DFT results

## A-lanthana, pair made of the O self-interstitial and a H interstitial defect, net charge +1, oxygen site of coordination number 6, defect symmetry C1
PBEsol at r²SCAN's lattice results
d(H–O) at the defect: 0.992 angstrom
H...O separation between the hydrogen of the defect and the closest acceptor it points towards: 1.997 angstrom
bond length r(O–O) in the defect center: 1.458 angstrom

## alpha-tin monoxide, pair made of a H interstitial defect and the Sn vacancy, defect charge -1, near-Cs geometry, strictly C1
DFT-r2SCAN results
d(H–O) at the defect: 0.972 angstrom
H...O separation between the hydrogen of the defect and the closest acceptor it points towards: 2.349 angstrom
total spin magnetic moment: 0 μB

## θ-aluminum oxide, pair made of a H interstitial defect and the Al vacancy, defect charge -1, Cs point symmetry
DFT-r2SCAN results
d(H–O) at the defect: 0.971 angstrom
H...O separation between the hydrogen of the defect and the closest acceptor it points towards: 2.131 angstrom
total spin magnetic moment: 1 μB

## alpha-quartz GeO2 [P3121], vacancy of O next to interstitial H, charge -1, C2 symmetry
DFT-r2SCAN results
remark: the structure may be metastable in r2SCAN
d(H–O) at the defect: 0.968 angstrom
H...O separation between the hydrogen of the defect and the closest acceptor it points towards: 2.07 angstrom
total spin magnetic moment: 0 μB